{"compound": "an adlayer of CoCp on Al/Co-terminated CoAl(110)", "system": "0.91 nm² cell", "method": "optB88-vdW//rev-vdW-DF2", "remark": "not checked against measurements", "mean reaction energy per adsorbate for forming the adlayer from Co(s), CH₄(g) and H₂(g), at 1.1 nm⁻² [eV]": 4.85, "mean reaction energy per adsorbate for forming the adlayer from Co(s), CH₄(g) and H₂(g), at 3.3 nm⁻² [eV]": 5.10, "mean reaction energy per adsorbate for forming the adlayer from Co(s), CH₄(g) and H₂(g), at 4.4 nm⁻² [eV]": 5.39}
{"compound": "an adlayer of Cp on Si-terminated TaSi2(10-12)", "system": "1.53 nm² cell", "method": "optB88-vdW//rev-vdW-DF2", "remark": "not checked against measurements", "average formation energy per adsorbate at a coverage of 4.6 nm⁻², relative to gas-phase CH₄ and H₂ [eV]": 5.63, "average formation energy per adsorbate at a coverage of 5.2 nm⁻², relative to gas-phase CH₄ and H₂ [eV]": 5.81, "average formation energy per adsorbate at a coverage of 5.9 nm⁻², relative to gas-phase CH₄ and H₂ [eV]": 6.04}
{"compound": "an adlayer of OH on Si-terminated Mo3Si(110)", "system": "1.35 nm² cell", "method": "RPBE//rev-vdW-DF2", "remark": "not checked against measurements; lies above a mixture of thinner and denser layers in rev-vdW-DF2", "average formation energy per adsorbate at a coverage of 3.0 nm⁻², relative to gas-phase H₂O and H₂ [eV]": -0.49, "average formation energy per adsorbate at a coverage of 5.9 nm⁻², relative to gas-phase H₂O and H₂ [eV]": -0.43}
{"compound": "SiF adsorbed on Mo(111)", "system": "in-plane cell area 1.2 nm²", "method": "rev-vdW-DF2", "integral formation energy per adsorbate at 0.8 nm⁻² coverage, vs. HF(g), SiH₄(g) and H₂(g) [eV]": -2.88, "integral formation energy per adsorbate at 2.5 nm⁻² coverage, vs. HF(g), SiH₄(g) and H₂(g) [eV]": -2.89, "integral formation energy per adsorbate at 5.8 nm⁻² coverage, vs. HF(g), SiH₄(g) and H₂(g) [eV]": -2.90, "integral formation energy per adsorbate at 8.3 nm⁻² coverage, vs. HF(g), SiH₄(g) and H₂(g) [eV]": -2.78, "integral formation energy per adsorbate at 10.0 nm⁻² coverage, vs. HF(g), SiH₄(g) and H₂(g) [eV]": -2.61, "integral formation energy per adsorbate at 11.6 nm⁻² coverage, vs. HF(g), SiH₄(g) and H₂(g) [eV]": -2.46}
{"compound": "an adlayer of CH3O on Si-terminated C49-TiSi2(021) (axes a < c < b)", "system": "1.36 nm² cell", "method": "r2SCAN+rVV10//rev-vdW-DF2", "remark": "not checked against measurements; the surface itself rearranges", "integral formation energy per adsorbate at 8.8 nm⁻² coverage, vs. CH₄(g), H₂O(g) and H₂(g) [eV]": 0.09, "integral formation energy per adsorbate at 9.6 nm⁻² coverage, vs. CH₄(g), H₂O(g) and H₂(g) [eV]": 0.15}
{"compound": "an adlayer of OH on Si-terminated CoSi2(111)", "system": "1.12 nm² cell", "method": "rev-vdW-DF2", "remark": "not checked against measurements; the surface itself rearranges; may be far too high, as forms that rebuild the surface were set aside", "average formation energy per adsorbate at a coverage of 17.9 nm⁻², relative to gas-phase H₂O and H₂ [eV]": -0.74}
{"compound": "adlayer of atomic Mo on Mo/N-terminated β-Mo2N(001)", "system": "in-plane cell area 1.08 nm²", "method": "rev-vdW-DF2", "remark": "not checked against measurements; at best metastable in rev-vdW-DF2; lies above a mixture of thinner and denser layers in rev-vdW-DF2", "ΔE_f per adsorbate at 11.1 nm^-2 vs. Mo(s), mean [eV]": 0.87}
{"compound": "CH₃C/Mo₅Si₃(110) adlayer system with Si termination", "system": "in-plane cell area 1.01 nm²", "method": "optB88-vdW//rev-vdW-DF2", "remark": "not checked against measurements; at best metastable in rev-vdW-DF2", "average formation energy per adsorbate at a coverage of 9.0 nm⁻², relative to gas-phase CH₄ and H₂ [eV]": 1.87}